Simulation summary

| Crystal | Symmetry | Functional | Remark | Formation energy referenced to the R-3m phases of RuRh2CoAl4 and PtRh2CoAl4 [meV/atom] |
|---|---|---|---|---|
| Al8Co2PtRh4Ru | P2/m | PET-OMat-S (machine-learned potential) | doubtful: a label or description may not fit the structure that was computed | -10.17 |